{"formula": "K3WS4", "sg": "I-43m", "xc": "r²SCAN", "average DOS within approximately ±0.2 eV of the Fermi level [states/eV per atom]": 0.690}
{"formula": "Nb5Mo4Cu", "sg": "P4/mmm", "xc": "HSE06", "average DOS within approximately ±0.2 eV of the Fermi level [states/eV per atom]": 0.662}
{"formula": "Ni3Ge", "sg": "Pmmn", "case": "(100) surface, 8.1 Å film", "xc": "HSE06", "average DOS within approximately ±0.2 eV of the Fermi level [states/eV per atom]": 0.459}
{"formula": "Pd1 Ti1 Zr1(110) slab", "sg": "P4/mmm, #123", "case": "slab thickness = 9.0 Å", "xc": "MVS", "average DOS within approximately ±0.2 eV of the Fermi level [states/eV per atom]": 1.028}
{"formula": "Mo1 Ni8(100) slab", "sg": "I4/mmm, #139", "case": "slab thickness = 14.9 Å", "xc": "HISS", "remark": "doubtful: the cells may be in different spin or electronic states, so their differences needn't come from the stated change", "average DOS within approximately ±0.2 eV of the Fermi level [states/eV per atom]": 0.528}
{"formula": "MnPdNiGa", "sg": "I-4m2", "xc": "MGGAC", "average DOS within approximately ±0.2 eV of the Fermi level [states/eV per atom]": 0.371, "average Fermi velocity [10⁵ m/s]": 6.952, "near-E_F spin polarization [%]": -1.21, "maximum local spin moment [Bohr magnetons]": 3.962}
{"formula": "Ga2 Ni2 Sr1", "case": "(001) thin film, ≈9-Å-thick layer, indices in the ordered crystal's lattice basis", "xc": "SG4", "average DOS within approximately ±0.2 eV of the Fermi level [states/eV per atom]": 0.658}
{"formula": "Ca3CuN2O", "sg": "P4/mmm", "case": "(110) surface, 4.9 Å film", "xc": "BEEF-vdW", "average DOS within approximately ±0.2 eV of the Fermi level [states/eV per atom]": 0.781}